Simulation summary

## amorphous Si3N4 with 4.3×10¹⁴ cm⁻² NH2 and 4.3×10¹⁴ cm⁻² NH, reaction [C5H7O2]* + Ru(EtCp)(dmpd) → dmpd* + [C5H7O2]Ru(EtCp) (Ru(EtCp)(dmpd) = (2,4-dimethylpentadienyl)(ethylcyclopentadienyl)ruthenium) at a full inhibitor layer of acetylacetone (enol) (bound by Hacac + NH2* → C5H7O2* + NH3; 3.4 per nm²), cell footprint 1.16 nm²
r2SCAN+rVV10 results
remark: not checked against measurements; a structure isn't fully relaxed; from a constrained structure, not a true saddle; its edge-sharing tetrahedra may be unusually reactive; one patch of a glass that a learned potential made; the slab has a lower form
transition-state energy relative to the separated reactants: 7.51 eV
ΔE‡ (from the adsorbed state): 8.26 eV

## clean molybdenum (110) surface, reaction Ru(EtCp)2 → C14H17Ru* + H* (by C-H scission; Ru(EtCp)2 = bis(ethylcyclopentadienyl)ruthenium) at a full inhibitor layer of butylphosphonic acid (bound by BuPO3H2 → PC4H10O3* + ½ H2; 5.9 per nm²), less one molecule per cell,, cell footprint 1.54 nm²
r2SCAN+rVV10 results
remark: not checked against measurements; a structure isn't fully relaxed; from a constrained structure, not a true saddle; the reference layer relaxed to a lower form
transition-state energy relative to the separated reactants: 3.62 eV
ΔE‡ (from the adsorbed state): 4.28 eV
shift of the transition-state energy by the inhibitor, inhibited less uninhibited surface, each at its best site: 6.71 eV

## clean ruthenium (0001) surface, reaction MoCl5 → MoCl4* + Cl* at a full inhibitor layer of trimethoxy(propyl)silane (bound by Si(nPr)(OMe)3 → SiC6H15O3* + ½ H2; 1.9 per nm²), cell footprint 1.57 nm²
r2SCAN+rVV10 results
remark: not checked against measurements; an unconfirmed saddle; the inhibitors move aside, over an unknown barrier
transition-state energy relative to the separated reactants: -4.48 eV
ΔE‡ (from the adsorbed state): 0.12 eV
shift of the transition-state energy by the inhibitor, inhibited less uninhibited surface, each at its best site: 1.34 eV

## amorphous SiO2 film surface with an areal OH density of 4.1/nm², reaction O-H* + MoO2Cl2 → O-MoO2Cl* + HCl at a full inhibitor layer of trimethoxy(phenyl)silane (bound by SiPh(OMe)3 + H* → SiC8H11O2* + CH4O; 2.1 per nm²), less one molecule per cell,, cell footprint 1.45 nm²
r2SCAN+rVV10 results
remark: not checked against measurements; one patch of a glass that a learned potential made; the reference layer relaxed to a lower form; the slab has a lower form
transition-state energy relative to the separated reactants: -0.17 eV
ΔE‡ (from the adsorbed state): 0.79 eV
reaction energy before product desorption, relative to the separated reactants: -0.44 eV
E(separated products) − E(separated reactants): -0.03 eV

## clean copper (111) surface, reaction HfCl4 → HfCl3* + Cl* at a full inhibitor layer of acetylacetone (enol) (bound by Hacac → C5H7O2* + ½ H2; 2.7 per nm²), less one molecule per cell,, cell footprint 1.48 nm²
rev-vdW-DF2//r2SCAN+rVV10 results
remark: not checked against measurements
transition-state energy relative to the separated reactants: -0.83 eV
shift of the transition-state energy by the inhibitor, inhibited less uninhibited surface, each at its best site: -0.19 eV
reaction energy before product desorption, relative to the separated reactants: -0.92 eV

## amorphous HfO2 film surface with an areal OH density of 6.7/nm², reaction O-H* + HfCp2Cl2 → O-Hf(C5H5)Cl2* + CpH (HfCp2Cl2 = dichlorobis(cyclopentadienyl)hafnium) at a full inhibitor layer of acetic acid (bound by AcOH + OH* → C2H3O2* + H2O; 6.7 per nm²), less one molecule per cell,, cell footprint 1.19 nm²
ωB97M-V//r2SCAN+rVV10 results
remark: not checked against measurements; a surface atom is drawn up, over an unknown barrier; from a constrained structure, not a true saddle; one patch of a glass that a learned potential made; the true top may be higher
transition-state energy relative to the separated reactants: 0.54 eV
ΔE‡ (from the adsorbed state): 1.42 eV
shift of the transition-state energy by the inhibitor, inhibited less uninhibited surface, each at its best site: 1.20 eV

## vitreous MgSiO3, reaction Si-O + HF → Si-F + H-O of one molecule with one Si-O bond, for cleavage of one typical Si–O bond of length 1.7 Å, Si center bound to 4 O, departing O bound to 2 Si and 1 Mg, angles at O of 110° and 111° to the bond
r2SCAN+rVV10 results
remark: barely checked against measurements; a learned potential made the glass; other bonds change too; probably about 0.2 eV too low, to judge by coupled cluster on molecules; the search is unsure in glasses with a metal
ΔE‡ (relative to the separated gas molecule and glass): 1.42 eV
activation energy Ea from the lowest-energy pre-reaction state at the bond: 0.21 eV

## clean tungsten (110) surface, reaction Ru(EtCp)2 → C14H17Ru* + H* (by C-H scission; Ru(EtCp)2 = bis(ethylcyclopentadienyl)ruthenium) at a full inhibitor layer of ethanol (bound by EtOH → C2H5O* + ½ H2; 6.7 per nm²), less one molecule per cell,, cell footprint 1.48 nm²
optB88-vdW//r2SCAN+rVV10 results
remark: not checked against measurements; the reference layer relaxed to a lower form
transition-state energy relative to the separated reactants: 0.95 eV
ΔE‡ (from the adsorbed state): 1.69 eV
shift of the transition-state energy by the inhibitor, inhibited less uninhibited surface, each at its best site: 4.07 eV
reaction energy before product desorption, relative to the separated reactants: 0.28 eV

## amorphous TiO2 film surface with an areal OH density of 4.1/nm², reaction O-H* + Ru(EtCp)2 → O-Ru(EtCp)* + EtCpH (Ru(EtCp)2 = bis(ethylcyclopentadienyl)ruthenium) at a full inhibitor layer of pyridine (bound by pyridine + H* → C5H6N*; 1.4 per nm²), less one molecule per cell,, cell footprint 1.46 nm²
r2SCAN+rVV10 results
remark: not checked against measurements; one patch of a glass that a learned potential made
transition-state energy relative to the separated reactants: 0.84 eV
ΔE‡ (from the adsorbed state): 1.84 eV
shift of the transition-state energy by the inhibitor, inhibited less uninhibited surface, each at its best site: 0.44 eV
reaction energy before product desorption, relative to the separated reactants: 0.14 eV
E(separated products) − E(separated reactants): 1.11 eV

## amorphous Al2O3 film surface with an areal OH density of 7.2/nm², reaction MoCl5 → MoCl4* + Cl* at a full inhibitor layer of butylphosphonic acid (bound by BuPO3H2 + OH* → PC4H10O3* + H2O; 5.4 per nm²), less one molecule per cell,, cell footprint 1.11 nm²
optB88-vdW//r2SCAN+rVV10 results
remark: not checked against measurements; an unconfirmed saddle; one patch of a glass that a learned potential made; the reference layer relaxed to a lower form; the slab has a lower form
transition-state energy relative to the separated reactants: 0.55 eV
ΔE‡ (from the adsorbed state): 2.06 eV
shift of the transition-state energy by the inhibitor, inhibited less uninhibited surface, each at its best site: 2.13 eV

## monoclinic ZrO2(-111), hydroxylated (4.5 bridging OH per nm²), reaction butanal → C4H7O* + H* (as an enolate), cell footprint 1.33 nm²
HSE06-D3(BJ)//r2SCAN+rVV10 results
remark: r2SCAN+rVV10 missed its lab check on barriers
transition-state energy relative to the separated reactants: -0.71 eV

## bare (100) face of TiN, reaction Ru(EtCp)(dmpd) → Ru(dmpd)* + EtCp* (Ru(EtCp)(dmpd) = (2,4-dimethylpentadienyl)(ethylcyclopentadienyl)ruthenium) at a full inhibitor layer of ethanol (bound by EtOH → C2H5O* + ½ H2; 6.7 per nm²), cell footprint 1.78 nm²
rev-vdW-DF2//r2SCAN+rVV10 results
remark: not checked against measurements; a surface atom is drawn up, over an unknown barrier; from a constrained structure, not a true saddle
transition-state energy relative to the separated reactants: 6.27 eV
ΔE‡ (from the adsorbed state): 6.75 eV
shift of the transition-state energy by the inhibitor, inhibited less uninhibited surface, each at its best site: 5.65 eV